Calculated properties

| Compound | Symmetry | Case | Method | Remark | Result | observed |
|---|---|---|---|---|---|---|
| ordered AlP$_{0.5}$Sb$_{0.5}$ | R3m | - | r²SCAN | - | min. optical phonon freq. at Γ (imag. as negative) 80.67 cm⁻¹; lattice thermal conductivity (κ$_{xx}$ + κ$_{yy}$ + κ$_{zz}$)/3 at 300 K 38.42 W m-1 K-1; lattice thermal conductivity perpendicular to the c axis at 300 K 42.39 W m-1 K-1; κ$_{L}$ along the c axis at 300 K 30.49 W m-1 K-1; mean κ$_{lat}$ of the monoisotopic crystal at T = 300 K 39.43 W m-1 K-1 | - |
| ZrSe2Br2 | C2/m | -2.4% biaxial strain in the (001) plane | MACE-MPA-0+D3(BJ) (machine-learned potential) | - | min. optical phonon freq. at Γ (imag. as negative) 59.02 cm⁻¹ | - |
| L12 TiPd$_{3}$ | - | (001) in-plane biaxial strain of -1% | rVV10 | - | theoretical band-gap energy 0.00 eV | - |
| ScZrBi | P4/nmm | - | PBEsol | - | V/N 23.6 Å³ per atom | - |
| Ga$_{5}$AlPSb$_{5}$ | P3m1 | - | r2SCAN+SOC | - | V/N 27.5 Å³ per atom | - |
| ordered CaMg$_{1.5}$Zn$_{0.5}$ | R-3m | - | PBEsol | - | ρ$_{0}$ × λ (∥ c) 11.25 10⁻¹⁶ Ω m² | - |
| ordered GaP$_{0.125}$As$_{0.75}$Sb$_{0.125}$ | R3m | - | r²SCAN | - | E$_{form}$ -0.41 eV/atom | - |
| ZrAuZn$_{4}$ | P6/mmm | (11-20) in-plane biaxial strain of -0.8% | PBEsol | - | V/N 15.5 Å³ per atom | - |
| MgIn$_{2}$GeN$_{4}$ | I-42m | - | vdW-DF2 | - | E$_{form}$ -0.21 eV/atom | - |
| CdCN$_{2}$ | R-3m | -0.75% strain applied along the [1-100] axis | PBEsol | doubtful | κ$_{L}$ along the c axis at 300 K 8.128 W m-1 K-1 | - |
| CsLuSeTe | R3m | - | r²SCAN | - | E$_{form}$ -1.75 eV/atom | - |
| LaTiPd$_{2}$ | P4/mmm | - | r²SCAN | - | mean density of states in a window of roughly ±0.2 eV centred on E$_{F}$ 0.781 states/eV per atom; mean magnitude of the group velocity on the Fermi surface 4.178 10⁵ m/s; polarization-averaged intraband plasma energy 4.791 eV; intraband plasma frequency ω$_{p}$ (E ∥ ab) 5.330 eV; c-axis Drude plasma frequency 3.471 eV; orientationally averaged ρλ figure of merit 11.44 10⁻¹⁶ Ω m² | - |
| Ti$_{6}$Ga$_{2}$BC | C2/m | - | r²SCAN | - | E$_{form}$ -0.65 eV/atom | - |
| Ta$_{4}$W$_{3}$ | I4/mmm | - | PBEsol | - | min. optical phonon freq. at Γ (imag. as negative) 55.16 cm⁻¹ | - |
| Zn2SnGeO6 | R3 | - | PBEsol | - | V/N 10.6 Å³ per atom | - |
| CsRbCaH$_{4}$ | I4mm | applied [100]–[001] shear of +1.5% | PET-OMAD-S (machine-learned potential) | - | ΔE vs. the undeformed cell 0.066 meV atom⁻¹; shear stress 0.107 GPa | - |
| ScZr$_{4}$In | Cmmm | - | AM05 | - | theoretical band-gap energy 0.00 eV | - |
| ordered Ca$_{4}$Sn$_{0.5}$Ge$_{0.5}$P | I4/mmm | under an applied pressure of 3 GPa | AM05 | - | V/N 27.3 Å³ per atom | - |
| ordered LaAlSe$_{1.5}$S$_{0.5}$ | Cm | - | BEEF-vdW | - | compression modulus 57 GPa | - |
| AuCu$_{3}$Hg$_{4}$ | P4/mmm | - | HSE06 | doubtful: it includes the strain energy of another functional's geometry | E$_{form}$ 0.08 eV/atom | - |
| ordered Ba$_{0.5}$Ca$_{0.5}$WO$_{4}$ | I-4 | - | LDA | - | theoretical band-gap energy 4.21 eV | - |
| ordered In$_{0.5}$Al$_{0.5}$N | R3m | (10-10) in-plane biaxial strain of +0.8% | MGGAC | - | theoretical band-gap energy 1.35 eV | In0.5Al0.5N (alloy, wurtzite, P63mc): optical gap 2.56 eV (film, sputtered on sapphire, degenerate n-type 10^20-10^21 cm-3, Burstein-Moss shifted) |
| ordered In$_{0.75}$Ga$_{0.25}$As$_{0.25}$Sb$_{0.75}$ | Pm | - | r²SCAN | - | ρ$_{calc}$ 5.555 g/cc; ⟨d$_{NN}$⟩ 2.675 Å; length of lattice vector a 7.763 Å; cell length b 4.485 Å; c-axis length 7.786 Å; β (conventional cell) 109.6 ° | - |
| Hg$_{2}$PdCu$_{3}$ | P-3m1 | - | rSCAN | doubtful: it includes the strain energy of another functional's geometry | mixing enthalpy with respect to Pm-3m PdCu and Pm-3m HgCu -40.48 meV atom⁻¹ | - |
| Al$_{5}$N$_{2}$As$_{3}$ | R3m | under an applied pressure of 3 GPa | HSE06 | - | V/N 16.9 Å³ per atom | - |
| Ba$_{4}$Ta$_{2}$O$_{9}$ | P6$_{3}$/m | - | r2SCAN50 | - | theoretical min. direct gap 8.727 eV | - |
| TiRhCu | C2/c | +4.5% equibiaxial strain in (010), other strain components zero | HSE06 | - | min. optical phonon freq. at Γ (imag. as negative) 38.87 cm⁻¹ | - |
| ordered Cd$_{0.25}$Hg$_{0.75}$Se | Pm-3m | - | HSE06 | - | V/N 23.4 Å³ per atom | - |
| In$_{3}$Ga$_{3}$AlAs$_{7}$ | R3m | in the In$_{3}$Ga$_{3}$AlP$_{7}$ lattice | r²SCAN | - | ⟨d$_{NN}$⟩ 2.406 Å; average distance from the As site to its 4 nearest neighbors 2.451 Å | - |
| tetragonal BaO$_{2}$ | - | - | r2SCAN+D3(BJ) | - | one-third of the trace of the high-frequency dielectric tensor 3.357; static refractive index n(0) averaged over directions 1.832; birefringence n$_{∥}$ − n$_{⊥}$ relative to the optic axis 0.069 | refractive index 1.85 (at 589 nm, greatest principal value) |
| Mg2HfZr3In6 | I4mm | at 4.5 GPa | PBEsol | - | min. optical phonon freq. at Γ (imag. as negative) 53.86 cm⁻¹ | - |
| ordered Zr$_{0.5}$Hf$_{0.5}$GeSb | P4mm | in the ZrNbGe$_{2}$Sb$_{2}$ lattice | r²SCAN | doubtful | c-axis Drude plasma frequency 2.487 eV; ρ$_{0}$ × λ (∥ c) 59.02 10⁻¹⁶ Ω m² | - |